PbPdS$_2$Te (space group C2/m, monoclinic) | OFR2 | hole effective mass m$_h$* harmonically averaged over directions 0.987 mₑ
C10H14O4Pt (space group P-1) | r2SCAN+D3(BJ) (remark: doubtful) | hole effective mass m$_h$* harmonically averaged over directions 2.426 mₑ
C$_6$H$_{12}$N$_2$O$_8$ (space group P$\bar{1}$, triclinic), pressurized to 2 GPa | rVV10 (remark: doubtful) | hole effective mass m$_h$* harmonically averaged over directions 4.081 mₑ
CsSbN2 (space group Fd-3m) | TASK (remark: doubtful) | hole effective mass m$_h$* harmonically averaged over directions 1.500 mₑ
NaO$_{12}$Pb$_4$Ta$_3$ (space group Im$\bar{3}$m, cubic), at the lattice parameters of NaBa$_4$Ta$_3$O$_{12}$ | PBEsol (remark: doubtful) | hole effective mass m$_h$* harmonically averaged over directions 0.625 mₑ
NaLiGeTeO6 (space group R3), +1% biaxial strain in the (0001) plane | r²SCAN (remark: doubtful) | hole effective mass m$_h$* harmonically averaged over directions 4.509 mₑ
O$_8$Sb$_2$Sr$_3$ (space group R$\bar{3}$m, rhombohedral), +2% (0001) biaxial strain, out-of-plane dimension fixed | r²SCAN | hole effective mass m$_h$* harmonically averaged over directions 2.976 mₑ | E$_{strained}$ − E$_{unstrained}$ 5.439 meV atom⁻¹ | average in-plane stress (tensile positive) 2.940 GPa
Ba$_2$O$_8$Si$_3$ (space group P2$_1$, monoclinic), biaxially strained by +0.75% in the (001) plane | r²SCAN (remark: doubtful) | hole effective mass m$_h$* harmonically averaged over directions 5.267 mₑ
In$_3$O$_8$ScSr$_2$ (space group R$\bar{3}$m, rhombohedral), at the lattice parameters of Sr$_2$In$_3$GaO$_8$ | PBEsol (remark: doubtful) | hole effective mass m$_h$* harmonically averaged over directions 2.029 mₑ
LiTiRhPb (space group F-43m) | rVV10 (remark: doubtful) | hole effective mass m$_h$* harmonically averaged over directions 0.994 mₑ
KBrI6 (space group R-3m) | LDA | hole effective mass m$_h$* harmonically averaged over directions 1.575 mₑ
Pb$_2$SSe$_3$Sn$_2$ (space group P3m1, trigonal), pressurized to 3 GPa | PBEsol | hole effective mass m$_h$* harmonically averaged over directions 0.136 mₑ
HNbSSe (space group R3m, rhombohedral), uniaxially strained by -1.5% along [11$\bar{2}$0] | TM | hole effective mass m$_h$* harmonically averaged over directions 0.753 mₑ
monoclinic Cu$_2$S$_3$Si, under +3.6% shear between [100] and [010] | r2SCAN+D3(BJ)-ATM | hole effective mass m$_h$* harmonically averaged over directions 0.721 mₑ | E$_{strained}$ − E$_{unstrained}$ 3.005 meV atom⁻¹ | shear stress τ 1.551 GPa
CrCsS2O8 (space group P-3) | HSE06 (remark: doubtful) | hole effective mass m$_h$* harmonically averaged over directions 5.641 mₑ
C12H12Br12 (space group P-1) | HSE06 (remark: doubtful) | hole effective mass m$_h$* harmonically averaged over directions 2.851 mₑ
PbRb$_2$Se$_2$ (space group Ibam, orthorhombic) | r²SCAN | hole effective mass m$_h$* harmonically averaged over directions 2.464 mₑ
Mg6SSeTe4 (space group P3m1) | r²SCAN | hole effective mass m$_h$* harmonically averaged over directions 0.612 mₑ
CdMg$_2$S$_2$Te (space group Cmc2$_1$, orthorhombic), biaxially strained by +4.5% in the (001) plane | PBEsol (remark: doubtful) | hole effective mass m$_h$* harmonically averaged over directions 1.153 mₑ
SrCaB4C4 (space group P4/nbm) | MVS (remark: doubtful) | hole effective mass m$_h$* harmonically averaged over directions 0.718 mₑ
cesium hexafluoroscandate (space group Fm-3m, #225), in the Cs3TbF6 lattice | mTASK (remark: doubtful) | hole effective mass m$_h$* harmonically averaged over directions 5.202 mₑ
C$_{28}$H$_{16}$N$_2$ (space group C2/c, monoclinic) | r2SCAN+D3(BJ)-ATM (remark: doubtful) | hole effective mass m$_h$* harmonically averaged over directions 4.962 mₑ
HfSnS4 (space group P-3m1) | LDA | hole effective mass m$_h$* harmonically averaged over directions 1.004 mₑ
CaBeAsH (space group P3m1), on the lattice of CaBePH | r2SCAN+SOC | hole effective mass m$_h$* harmonically averaged over directions 0.446 mₑ